DFT results

gaseous AlMe3(PH3), name: trimethyl(phosphine)aluminium
functional: PBE0-D3(BJ)//ωB97X-D3(BJ)
remark: not checked against measurements
vertical ionization energy: 8.86 eV
adiabatic ionization energy: 8.02 eV

gaseous SiH(NsBu2), name: (di-sec-butylamido)hydridosilicon
functional: r2SCAN-D4//ωB97X-D3(BJ)
remark: not checked against measurements
vertical ionization energy: 7.79 eV
adiabatic ionization energy: 7.23 eV

gaseous C2F4, name: tetrafluoroethylene
functional: r2SCAN-D4//ωB97X-D3(BJ)
remark: this method's mean absolute error is over its lab check's limit
vertical ionization energy: 10.08 eV

gaseous SeHPh, name: hydrido(phenyl)selenium
functional: ωB97M-V//ωB97X-D3(BJ)
remark: not checked against measurements
vertical ionization energy: 8.19 eV
adiabatic ionization energy: 8.10 eV

gaseous RuCl(CO), name: carbonylchlororuthenium
functional: ωB97M-V//ωB97X-D3(BJ)
remark: not checked against measurements; a ground state's spin is unsure
vertical ionization energy: 9.38 eV
adiabatic ionization energy: 8.45 eV
vertical electron affinity: 2.25 eV
adiabatic electron affinity: 2.43 eV

gaseous Co(PF3)2, name: bis(trifluorophosphine)cobalt
functional: B2GP-PLYP-D3(BJ)//ωB97X-D3(BJ)
remark: not checked against measurements; the double hybrid and the other functionals disagree; spin-contaminated; an electronic state is unsure
vertical ionization energy: 6.78 eV
adiabatic ionization energy: 5.87 eV
vertical electron affinity: 1.70 eV

gaseous SiH(vinyl), name: hydrido(vinyl)silicon
functional: B2GP-PLYP-D3(BJ)//ωB97X-D3(BJ)
remark: not checked against measurements
vertical ionization energy: 8.56 eV
adiabatic ionization energy: 8.09 eV
vertical electron affinity: 0.81 eV
adiabatic electron affinity: 0.92 eV
anion vertical detachment energy: 0.94 eV

gaseous P(CF3)3, name: tris(trifluoromethyl)phosphine
functional: B2GP-PLYP-D3(BJ)//ωB97X-D3(BJ)
vertical ionization energy: 11.57 eV

gaseous SiMe3Br, name: bromotrimethylsilane
functional: ωB97M-V//ωB97X-D3(BJ)
remark: not checked against measurements
vertical ionization energy: 10.05 eV
adiabatic ionization energy: 9.72 eV

gaseous TiF(OH), name: fluoro(hydroxo)titanium
functional: ωB97M-V//ωB97X-D3(BJ)
remark: not checked against measurements
vertical ionization energy: 7.44 eV
adiabatic ionization energy: 7.25 eV
vertical electron affinity: 0.69 eV
adiabatic electron affinity: 0.77 eV
anion vertical detachment energy: 0.78 eV

gaseous Si(NCO)3, name: tris(isocyanato)silicon
functional: PBE0-D3(BJ)//ωB97X-D3(BJ)
remark: not checked against measurements
vertical ionization energy: 8.70 eV
adiabatic ionization energy: 7.35 eV
vertical electron affinity: 1.81 eV
adiabatic electron affinity: 2.71 eV
anion vertical detachment energy: 3.64 eV

gaseous SiMe3(StBu), name: (tert-butanethiolato)trimethylsilane
functional: ωB97M-V//ωB97X-D3(BJ)
remark: not checked against measurements
vertical ionization energy: 8.43 eV
adiabatic ionization energy: 8.12 eV
adiabatic electron affinity (the anion is in loosely held pieces): 0.05 eV

gaseous InCl3(NHMe2), name: trichloro(dimethylamine)indium
functional: PBE0-D3(BJ)//ωB97X-D3(BJ)
remark: not checked against measurements
vertical ionization energy: 10.42 eV
adiabatic ionization energy (the cation is in loosely held pieces): 8.99 eV
adiabatic electron affinity: 1.42 eV
anion vertical detachment energy: 2.62 eV

gaseous InCl(NH3), name: amminechloroindium
functional: PBE0-D3(BJ)//ωB97X-D3(BJ)
remark: not checked against measurements
vertical ionization energy: 8.51 eV
adiabatic ionization energy: 8.05 eV
adiabatic electron affinity (the anion is in loosely held pieces): 0.26 eV
anion vertical detachment energy (the anion is in loosely held pieces): 0.71 eV

gaseous FeH2(CO)4, name: tetracarbonyldihydridoiron
functional: ωB97M-V//ωB97X-D3(BJ)
remark: not checked against measurements
vertical ionization energy: 9.19 eV

gaseous SnBrI3, name: bromotriiodotin
functional: CCSD(T)//ωB97X-D3(BJ)
remark: not checked against measurements
vertical ionization energy: 9.67 eV
adiabatic ionization energy: 9.32 eV
adiabatic electron affinity: 2.70 eV

gaseous ReO3(OMe), name: methoxotrioxorhenium
functional: r2SCAN-D4//ωB97X-D3(BJ)
remark: not checked against measurements
vertical ionization energy: 11.28 eV
adiabatic ionization energy: 11.01 eV
vertical electron affinity: 0.69 eV
adiabatic electron affinity: 1.26 eV
anion vertical detachment energy: 1.96 eV

gaseous InMe2Br, name: bromodimethylindium
functional: B2GP-PLYP-D3(BJ)//ωB97X-D3(BJ)
remark: not checked against measurements
vertical ionization energy: 9.39 eV
adiabatic ionization energy: 8.78 eV
adiabatic electron affinity: 0.85 eV
anion vertical detachment energy: 1.75 eV

gaseous AlMeCl2, name: dichloro(methyl)aluminium
functional: PBE0-D3(BJ)//ωB97X-D3(BJ)
vertical ionization energy: 10.89 eV
adiabatic ionization energy: 10.10 eV

gaseous AlHMeCl, name: chlorohydrido(methyl)aluminium
functional: PBE0-D3(BJ)//ωB97X-D3(BJ)
vertical ionization energy: 10.32 eV
adiabatic ionization energy: 9.72 eV

gaseous ZrCl3(SMe), name: trichloro(methanethiolato)zirconium
functional: PBE0-D3(BJ)//ωB97X-D3(BJ)
remark: not checked against measurements
vertical ionization energy: 9.68 eV
adiabatic ionization energy: 9.10 eV
vertical electron affinity: 0.99 eV
adiabatic electron affinity: 1.49 eV
anion vertical detachment energy: 1.94 eV

gaseous AlCl3(thf), name: trichloro(tetrahydrofuran)aluminium
functional: ωB97M-V//ωB97X-D3(BJ)
remark: not checked against measurements
vertical ionization energy: 10.74 eV
adiabatic ionization energy: 9.94 eV

gaseous WH2Cl, name: chlorodihydridotungsten
functional: B2GP-PLYP-D3(BJ)//ωB97X-D3(BJ)
remark: not checked against measurements
vertical ionization energy: 8.53 eV
adiabatic ionization energy: 8.36 eV
vertical electron affinity: 1.02 eV
adiabatic electron affinity: 1.47 eV
anion vertical detachment energy: 2.04 eV

gaseous Al(SiH3)2, name: bis(silyl)aluminium
functional: B2GP-PLYP-D3(BJ)//ωB97X-D3(BJ)
remark: not checked against measurements
vertical ionization energy: 7.14 eV
adiabatic ionization energy: 6.28 eV
vertical electron affinity: 1.15 eV
adiabatic electron affinity: 1.72 eV
anion vertical detachment energy: 2.24 eV

gaseous Ta(OH)4, name: tetrahydroxotantalum
functional: B2GP-PLYP-D3(BJ)//ωB97X-D3(BJ)
remark: not checked against measurements
vertical ionization energy: 6.76 eV
adiabatic ionization energy: 5.09 eV
adiabatic electron affinity: 0.75 eV
anion vertical detachment energy: 1.35 eV

gaseous MoF4Cl, name: chlorotetrafluoromolybdenum
functional: B2GP-PLYP-D3(BJ)//ωB97X-D3(BJ)
remark: not checked against measurements
vertical ionization energy: 9.81 eV
adiabatic ionization energy: 9.62 eV
vertical electron affinity: 2.59 eV
adiabatic electron affinity: 3.53 eV
anion vertical detachment energy: 4.01 eV

gaseous OH, name: hydroxyl radical
functional: PBE0-D3(BJ)//ωB97X-D3(BJ)
remark: not checked against measurements
vertical ionization energy: 13.07 eV
adiabatic ionization energy: 12.96 eV
vertical electron affinity: 1.58 eV
anion vertical detachment energy: 1.58 eV

gaseous VI3, name: vanadium triiodide
functional: r2SCAN-D4//ωB97X-D3(BJ)
remark: not checked against measurements
vertical ionization energy: 7.99 eV
adiabatic ionization energy: 8.05 eV
adiabatic electron affinity: 3.09 eV

gaseous InCl(PH3), name: chloro(phosphine)indium
functional: B2GP-PLYP-D3(BJ)//ωB97X-D3(BJ)
remark: not checked against measurements
vertical ionization energy: 8.91 eV
adiabatic ionization energy: 8.29 eV
vertical electron affinity: 0.21 eV
adiabatic electron affinity: 0.33 eV
anion vertical detachment energy: 0.42 eV

gaseous OsF4, name: osmium tetrafluoride
functional: r2SCAN-D4//ωB97X-D3(BJ)
remark: not checked against measurements; a ground state's spin is unsure
vertical ionization energy: 11.04 eV
adiabatic ionization energy: 10.75 eV
vertical electron affinity: 3.65 eV
adiabatic electron affinity: 3.75 eV

gaseous ZnCl(NEt2), name: chloro(diethylamido)zinc
functional: r2SCAN-D4//ωB97X-D3(BJ)
remark: not checked against measurements
vertical ionization energy: 7.67 eV
adiabatic ionization energy: 7.49 eV
adiabatic electron affinity: 0.51 eV
anion vertical detachment energy: 1.86 eV

gaseous Ir(Me-amd)(C2H4)2, name: (N,N'-dimethylacetamidinato)bis(ethylene)iridium
functional: B2GP-PLYP-D3(BJ)//ωB97X-D3(BJ)
remark: not checked against measurements
vertical ionization energy: 7.10 eV
adiabatic ionization energy: 6.85 eV
adiabatic electron affinity: -0.23 eV
anion vertical detachment energy: 2.03 eV